- triclinic Gd₂Zn(SO₄)₂(TeO₃)₂ [P1̄]: r2SCAN shifted to the HSE06 gap refractive index at long wavelengths 1.80, electronic permittivity 3.25, refractive index at 589 nm 1.83, birefringence at long wavelengths 0.077, birefringence at 589 nm 0.084, Abbe number 49
- orthorhombic ordered TiI₁.₅Cl₀.₅ [Pmn2₁]: r2SCAN+U+rVV10 shifted to the HSE06 gap refractive index at long wavelengths 2.08, electronic permittivity 4.32, refractive index at 589 nm 2.17, birefringence at long wavelengths 0.091, birefringence at 589 nm 0.147, onset of direct absorption at 1 per μm 2.65 eV
- trigonal sodium silver molybdenum bromide NaAgMoBr₆ [P3̄1c]: r2SCAN+U+rVV10 shifted to the HSE06 gap refractive index at long wavelengths 2.35, electronic permittivity 5.54, refractive index at 589 nm 1.88, birefringence at long wavelengths 0.164, birefringence at 589 nm 0.572, onset of direct absorption at 1 per μm 1.16 eV
- tetragonal CsPb₂IF₄ [P4/mmm]: r2SCAN shifted to the HSE06 gap + spin-orbit coupling refractive index at long wavelengths 2.00, electronic permittivity 4.00, refractive index at 589 nm 2.10, birefringence at long wavelengths 0.093, birefringence at 589 nm 0.128, Abbe number 12
- MgCoTi(PO4)3 [R3c]: r2SCAN+U shifted to the HSE06 gap refractive index at long wavelengths 1.83, electronic permittivity 3.36, refractive index at 589 nm 1.91, birefringence at long wavelengths 0.013, birefringence at 589 nm 0.028, Abbe number 11
- rhombohedral potassium bismuth neptunium sulfide K₄BiNp₃S₈ [R3̄m]: r2SCAN+rVV10 shifted to the HSE06 gap refractive index at long wavelengths 2.45, electronic permittivity 6.00, refractive index at 589 nm 2.42, birefringence at long wavelengths 0.358, birefringence at 589 nm 0.088, onset of direct absorption at 1 per μm 1.65 eV
- rhombohedral Y₃O₃Te [R3̄]: r2SCAN shifted to the HSE06 gap refractive index at long wavelengths 2.82, electronic permittivity 7.97, refractive index at 589 nm 2.55, birefringence at long wavelengths 0.344, birefringence at 589 nm 0.873, onset of direct absorption at 1 per μm 1.12 eV
- tetragonal silver aluminium selenide [P4̄m2]: r2SCAN+rVV10 shifted to the HSE06 gap refractive index at long wavelengths 2.45, electronic permittivity 5.98, refractive index at 589 nm 2.64, birefringence at long wavelengths 0.100, birefringence at 589 nm 0.085, onset of direct absorption at 1 per μm 1.90 eV [experimental value: AgAlSe2 (chalcopyrite, I-42d): refractive index 2.47]
- monoclinic selenium disulfide [C2]: r2SCAN+rVV10 shifted to the HSE06 gap refractive index at long wavelengths 2.56, electronic permittivity 6.57, refractive index at 589 nm 2.80, birefringence at long wavelengths 0.708, birefringence at 589 nm 0.866, onset of direct absorption at 1 per μm 2.70 eV
- trigonal thallium cerium vanadium chloride TlCeVCl₆ [P3̄1c]: r2SCAN+U+rVV10 shifted to the HSE06 gap refractive index at long wavelengths 1.72, electronic permittivity 2.95, refractive index at 589 nm 1.74, birefringence at long wavelengths 0.026, birefringence at 589 nm 0.030, Abbe number 42
- rhombohedral terbium yttrium sulfide Tb₃YS₆ [R3̄]: r2SCAN+rVV10 shifted to the HSE06 gap refractive index at long wavelengths 2.34, electronic permittivity 5.45, refractive index at 589 nm 2.45, birefringence at long wavelengths 0.033, birefringence at 589 nm 0.035, Abbe number 15
- tetragonal AcScO₂Se [P4mm]: r2SCAN shifted to the HSE06 gap refractive index at long wavelengths 2.15, electronic permittivity 4.60, refractive index at 589 nm 2.21, birefringence at long wavelengths 0.061, birefringence at 589 nm 0.082, Abbe number 24
- monoclinic rubidium bismuth copper chloride RbBiCuCl₆ [C2]: r2SCAN+rVV10 shifted to the HSE06 gap refractive index at long wavelengths 1.82, electronic permittivity 3.32, refractive index at 589 nm 1.88, birefringence at long wavelengths 0.098, birefringence at 589 nm 0.117, onset of direct absorption at 1 per μm 2.55 eV
- tetragonal BiOI [P4/nmm]: r2SCAN shifted to the HSE06 gap + spin-orbit coupling refractive index at long wavelengths 2.77, electronic permittivity 7.69, refractive index at 589 nm 3.20, birefringence at long wavelengths 0.275, birefringence at 589 nm 0.468, onset of direct absorption at 1 per μm 2.17 eV
- triclinic K₂NaV₅O₁₄·5H₂O [P1̄]: r2SCAN shifted to the HSE06 gap refractive index at long wavelengths 1.93, electronic permittivity 3.71, refractive index at 589 nm 2.00, birefringence at long wavelengths 0.031, birefringence at 589 nm 0.038, Abbe number 17
- triclinic Na₂In₂(HPO₄)₄·H₂O [P1̄]: r2SCAN shifted to the HSE06 gap refractive index at long wavelengths 1.56, electronic permittivity 2.45, refractive index at 589 nm 1.58, birefringence at long wavelengths 0.015, birefringence at 589 nm 0.015, Abbe number 74